Calculated properties

Crystal & Case & Functional & Bader net atomic charge on the reacting C atom, transition state [e] & Bader net atomic charge on the reacting Cl atom, transition state [e] & Bader net atomic charge on the reacting H atom, transition state [e] \\
\hline
diamond(001)-2×1 with H on all other surface sites & reaction H(g) + Cl* → HCl(g) (abstraction by a radical) at a surface C atom, neighbouring C capped by H, 1.01 nm² simulation cell & r²SCAN+rVV10 & 0.04 & -0.32 & 0.02 \\